vdW-DF3-opt1 predicts that Cs1 Mg4 Sb3 (P4/mmm) has a conduction-band effective mass of 0.34 m₀.

DFT (r2SCAN) predicts that Ca3 Cu2 Mg2 P4 (P-3m1) has a conduction-band effective mass of 0.55 m₀.